Simulation summary

Task: estimate the r2SCAN+D3(BJ) result for Zn substituting for B (site 1 of 3) in AlBN2 [Imm2] (25% Zn) (remark: doubtful).
Answer: net spin moment of the cell 0.166 μB and largest spin moment on one atom 0.067 μB

Q: What does HSE06 give for a neutral Ge antisite on the Mg site (Ge(Mg)) in Al3CuMg3Ge2 [P31m] (27-atom cell, from the pure elements) (remark: doubtful: it includes the strain energy of another functional's geometry)?
A: The defect formation energy is 1.1 eV.

Q: What does r²SCAN give for Nb6MoRu [I4/mmm]?
A: The energy of formation is -0.2 eV/atom.

Task: estimate the PBEsol result for MgCd2Y3Cu3 [Amm2].
Answer: volume 20 Å³/atom

Task: estimate the r2SCAN+SOC result for an Ag dopant on a Zn site (Ag(Zn)) in Sn4ZnRh2 [R-3m] (1 in 4).
Answer: substitution energy 0.2 eV

Task: estimate the N12 result for a F dopant on an O site (F(O)) (site 5 of 6) in ordered SrHf0.75Ti0.25O3 [P-1] (1 in 24) (remark: doubtful: the moment doesn't fit the electron count, so bands are partly filled on this k-mesh).
Answer: net spin moment of the cell 0.732 μB and largest spin moment on one atom 0.271 μB

Task: estimate the HSE06 result for a Ta dopant on a Hf site (Ta(Hf)) in GaHfF5 [C2/c] (1 in 4).
Answer: theoretical gap between filled and empty levels 2.677 eV and net spin moment of the cell 1 μB

Q: What does PBEsol give for a Bi dopant on a Ti site (Bi(Ti)) (10-fold site) in Cu4Ti3 [I4/mmm] (1 in 15)?
A: The substitution energy is 1.5 eV.

Task: estimate the HSEsol result for a neutral Mo antisite on the Ge site (Mo(Ge)) (site 3 of 3) in ordered MoGe0.75Si1.25 [P4mm] (48-atom cell).
Answer: density of states within about 0.4 eV of the Fermi level 0.175 states/eV per atom

Task: estimate the r²SCAN result for Hg substituting for Zn in Cd2Zn2Se3Te [C2] (1 in 8).
Answer: lattice constant a 13.37 Å, lattice constant b 6.057 Å, lattice constant c 6.062 Å, mean distance from the doped site to its 4 nearest neighbours 2.696 Å and change in volume per atom 1.592 %

Task: estimate the MEAM (force field) result for Co2Fe2Mn3 [R-3m].
Answer: bulk modulus 165 GPa

Task: estimate the r²SCAN result for O substituting for N (site 1 of 4) in Zr3Ti5N8 [R-3m] (12.5% O).
Answer: density of states within about 0.4 eV of the Fermi level 0.402 states/eV per atom